{"compound": "AsGa3PSb", "space_group": "P3m1, trigonal", "system": "+2% uniaxial strain along [0001]", "method": "PET-MAD-S 1.6 (machine-learned potential)", "energy difference ΔE with respect to the unstrained lattice [meV/atom]": 3.357, "stress along the uniaxial loading direction (positive for tension) [GPa]": 2.294}
{"compound": "Br3RbV", "space_group": "P6_3/mmc, hexagonal", "system": "-1.5% uniaxial strain along [1-100]", "method": "MACE-MPA-0 (machine-learned potential)", "energy difference ΔE with respect to the unstrained lattice [meV/atom]": 0.567, "stress along the uniaxial loading direction (positive for tension) [GPa]": -0.376}
{"compound": "Pb2CdSSe2", "space_group": "I4mm", "system": "-0.8% biaxial strain in the (001) plane", "method": "r²SCAN", "energy difference ΔE with respect to the unstrained lattice [meV/atom]": 1.517, "average in-plane stress (tensile positive) [GPa]": -1.030}
{"compound": "Cd2SSe2Zn", "space_group": "Cmc2_1, orthorhombic", "system": "+2.4% uniaxial strain along [100]", "method": "Stillinger-Weber (force field)", "energy difference ΔE with respect to the unstrained lattice [meV/atom]": 3.577, "stress along the uniaxial loading direction (positive for tension) [GPa]": 1.921}